HSE06 hybrid DFT run on interstitial F near the interface of amorphous HfO2 on amorphous In3GaZn2O8, 0.6 Å into the amorphous HfO2 from interface 2, bonded to 1 Hf at charge +1, bonded to 2 Hf at charge -1 (remark: one site in one model; includes a wider rearrangement of the stack; involves a charge at which the stack's own anions bond to each other; not converged with the cell's size; this method missed its lab check) finished: (+1/-1) charge transition level above the VBM of amorphous In3GaZn2O8 = 1.33 eV, thermodynamic transition level (+1/-1), energy below the conduction band minimum of amorphous In3GaZn2O8 = 0.93 eV, (+1/-1) charge transition level above the VBM of amorphous HfO2 = 1.29 eV, thermodynamic transition level (+1/-1), energy below the conduction band minimum of amorphous HfO2 = 4.27 eV
r2SCAN meta-GGA run on N on O's site near the interface of amorphous Al2O3 on amorphous In3GaZn2O8, 0.1 Å into the amorphous In3GaZn2O8 from interface 1 (remark: one site in one model; one charge is only metastable; the glass itself may hold the carrier; includes a wider rearrangement of the stack; its depth differs with its charge; the same calculation in HSE06 missed its lab check) finished: (+2/+1) charge transition level above the VBM of amorphous In3GaZn2O8 = 1.44 eV